Task: estimate the GAM result for W2V2S5Se3 (#156).
Answer: DOS within ~0.4 eV of E_F 0.225 states/eV per atom, spin polarisation in the vicinity of the Fermi level -20.40 % and max. atomic spin moment m_s 1.217 μB

Task: estimate the DFT-PBEsol result for a Cl atom occupying a S lattice site (site 1 of 2) in Nb2S (#12) (1 in 12).
Answer: DOS within ~0.4 eV of E_F 0.592 states/eV per atom

Task: estimate the DFT-HSE06 result for a neutral C vacancy (site 3 of 3) in HfTi3Mo4C8 (P2/m) (32-atom cell).
Answer: DOS within ~0.4 eV of E_F 0.254 states/eV per atom

Task: estimate the vdW-DF2 result for a Nb atom occupying a Sc lattice site in ScPtGa (#187) (1 in 12) (remark: doubtful: the cells may differ in a second way, such as a distortion that only some of them made, so their differences needn't come from the stated change).
Answer: DOS within ~0.4 eV of E_F 0.592 states/eV per atom

Task: estimate the DFT-r2SCAN result for a neutral Ga vacancy (next to 2 Ga and 10 Sc) in Sc7Ga3N2 (#65) (24-atom cell).
Answer: DOS within ~0.4 eV of E_F 0.567 states/eV per atom

Task: estimate the rev-vdW-DF2 result for an In atom occupying a Si lattice site in TiNb2Si2 (#127) (1 in 12).
Answer: DOS within ~0.4 eV of E_F 0.388 states/eV per atom

Q: What does DFT-r2SCAN give for Sr2LaF8 (#71)?
A: The DOS within ~0.4 eV of E_F is 0.459 states/eV per atom.

Q: What does DFT-HSE06 give for a Pt atom occupying an Au lattice site (site 4 of 4) in Au4In3Sn3 (#156) (8.33% Pt)?
A: The DOS within ~0.4 eV of E_F is 0.307 states/eV per atom.

Task: estimate the r2SCAN+rVV10 result for Hf2Pt8AlNi5 (C2/m) (close pair).
Answer: DOS within ~0.4 eV of E_F 0.684 states/eV per atom, spin polarisation in the vicinity of the Fermi level -38.15 %, net magnetic moment of the simulation cell (spin only) 7.887 μB and max. atomic spin moment m_s 0.955 μB

Q: What does DFT-HSE06 give for the neutral H interstitial in La10Ge3As3 (#157) (48-atom cell)?
A: The DOS within ~0.4 eV of E_F is 0.706 states/eV per atom.

Q: What does DFT (LDA) give for Cu8GaAl2 (#2)?
A: The DOS within ~0.4 eV of E_F is 0.272 states/eV per atom.

Q: What does DFT-HSE06 give for a Ti atom occupying an In lattice site in rocksalt InP (#225) (1 in 16)?
A: The DOS within ~0.4 eV of E_F is 0.332 states/eV per atom.

Q: What does DFT-PBEsol give for a neutral Rh vacancy (site 2 of 4) in Sr3CaRh8 (#8) (36-atom cell) (remark: doubtful: the average over energy may be far from the value at the Fermi level itself, and can even change the other way)?
A: The DOS within ~0.4 eV of E_F is 1.105 states/eV per atom.

Task: estimate the DFT-PBEsol result for a neutral Ge vacancy in Cu5Ge (R32) (24-atom cell).
Answer: DOS within ~0.4 eV of E_F 0.306 states/eV per atom

Q: What does r2SCAN+SOC give for an As atom occupying a Ti lattice site in anti-CdI2-type Ti2O (#164) (1 in 18)?
A: The DOS within ~0.4 eV of E_F is 0.460 states/eV per atom.

Q: What does DFT-HSE06 give for a neutral Fe vacancy in LaFe2Ga9 (#191) (24-atom cell)?
A: The DOS within ~0.4 eV of E_F is 0.267 states/eV per atom.

Q: What does DFT-PBEsol give for Hf3Ir3Co3AlIn2 (#44)?
A: The DOS within ~0.4 eV of E_F is 0.462 states/eV per atom, the spin polarisation in the vicinity of the Fermi level is 24.93 %, the arithmetic mean of the Voigt and Reuss shear moduli is 75.73 GPa, the E_VRH is 201.3 GPa, the max. Γ phonon freq. (computed cell) is 299.4 cm^-1 and the max. atomic spin moment m_s is 0.957 μB.

Task: estimate the vdW-DF result for a Nb atom occupying a Ga lattice site in MAX-phase V2GaC (1 in 8).
Answer: DOS within ~0.4 eV of E_F 0.578 states/eV per atom

Q: What does DFT-r2SCAN give for a neutral Sb interstitial in ScSb (P63/mmc) (32-atom cell)?
A: The DOS within ~0.4 eV of E_F is 0.275 states/eV per atom.

Q: What does HSEsol give for IrRhIn2 (#123)?
A: The DOS within ~0.4 eV of E_F is 0.325 states/eV per atom.

Task: estimate the HSE06+D3(BJ) result for V2TaMoS8 (#25).
Answer: DOS within ~0.4 eV of E_F 0.155 states/eV per atom, spin polarisation in the vicinity of the Fermi level -1.38 % and max. atomic spin moment m_s 1.051 μB

Q: What does MS-PBEl give for Mg8Ga2SnPb (#139)?
A: The DOS within ~0.4 eV of E_F is 0.338 states/eV per atom and the excess enthalpy over a mechanical mixture of P4/mmm Mg4GaSn and P4/mmm Mg4GaPb is 0.238 meV per atom.

Q: What does DFT-r2SCAN give for Hf3Sc3Rh4In6 (#38)?
A: The DOS within ~0.4 eV of E_F is 0.523 states/eV per atom.

Task: estimate the MS-B86bl result for Sr2Pd4CuGa3 (#115).
Answer: DOS within ~0.4 eV of E_F 0.468 states/eV per atom

Q: What does DFT (LDA) give for TaNb3C5 (#8)?
A: The DOS within ~0.4 eV of E_F is 0.399 states/eV per atom.

Task: estimate the HISS result for BaIr2GaSn (#129).
Answer: DOS within ~0.4 eV of E_F 0.340 states/eV per atom

Q: What does WC give for HfCoSi (#129)?
A: The DOS within ~0.4 eV of E_F is 0.669 states/eV per atom.

Q: What does DFT-HSE06 give for MnP-type PdSi (Pnma)?
A: The DOS within ~0.4 eV of E_F is 0.223 states/eV per atom.

Task: estimate the DFT-r2SCAN result for a neutral B vacancy (next to 2 B, 1 Co and 7 Fe) in Fe5Co3B4 (#8) (36-atom cell).
Answer: DOS within ~0.4 eV of E_F 0.553 states/eV per atom, spin polarisation in the vicinity of the Fermi level -48.77 %, net magnetic moment of the simulation cell (spin only) 48.31 μB and max. atomic spin moment m_s 2.769 μB

Q: What does DFT (LDA) give for the neutral C interstitial in Ti3Mo3Al2 (#155) (32-atom cell)?
A: The DOS within ~0.4 eV of E_F is 1.012 states/eV per atom.

Q: What does DFT (LDA) give for an Al atom occupying a Cd lattice site in Na6CdGe2 (#12) (1 in 4)?
A: The DOS within ~0.4 eV of E_F is 0.229 states/eV per atom.

Q: What does DFT (LDA) give for a neutral Al-on-Se antisite (site 1 of 4) in GaAl4Se7 (Pmn21) (24-atom cell)?
A: The DOS within ~0.4 eV of E_F is 0.144 states/eV per atom.